- cubic zinc-blende ZnO with 33.3% of the cations substituted by Mn, σ = 0, single SQS configuration, Zn32Mn16O48: r2SCAN+rVV10 (remark: an electronic state is unsure) crystal volume per cation-sublattice site 24.33 Å³, net cell spin moment with initial moments aligned parallel 80 Bohr magnetons
- interstitial O atom near the interface of an Al2O3 layer on Ge(001), 0.1 Å into the amorphous Al2O3 from interface 2, the lower (001) face of Ge against Al2O3, bonded to 1 Al + 2 Ge at charge 0, bonded to 2 Ge at charge -2: HSE06 hybrid DFT (remark: one site in one model; its rebonding leaves an atom further out short of a bond; the defect moves or rebonds away from this site) total spin magnetisation in charge state -1 1 Bohr magnetons, nearest-neighbor distance of the O atom, to Ge, charge state -1 1.733 Å, intrinsic atomic orbital charge, O atom, q = -1 -0.78 e, Hirshfeld spin on the main spin-bearing atom, Ge, q = -1 0.22 Bohr magnetons
- near-interface Ga dangling bond with three N back-bonds at SiO2/GaN(1-100), 0.7 Å into the GaN from interface 2, total charge 0, reaction: Ga• + HF → Ga-F + H: HSE06 + transition-state theory with a kT/h prefactor (remark: one path at one site in one model; an end point may not be fully relaxed; more than one step, with one saddle converged; not checked against measurements) base-10 logarithm of the zero-point-corrected forward rate in s⁻¹ at 125 °C -4.5, base-10 logarithm of the zero-point-corrected forward rate in s⁻¹ at 400 °C 2.8, base-10 logarithm of the reverse rate constant (s⁻¹) including zero-point energy at 125 °C 3.7, base-10 logarithm of the reverse rate constant (s⁻¹) including zero-point energy at 400 °C 7.7
- bilayer of PtSSe (Se-Pt-S from the bottom) on H-MoTe2 sliding from AbA BcA to AbA CaB stacking, stacking written from the bottom layer up, anion sites capitalized, lattice mismatch fully accommodated by strain: HSE06-D3(BJ) on r2SCAN+rVV10 geometries (remark: not checked against measurements) change in the electrostatic potential rise from the vacuum below to the vacuum above 134.3 mV, magnitude of ΔP_2D/2 on switching (out-of-plane dipole per unit area) 0.595 pC/m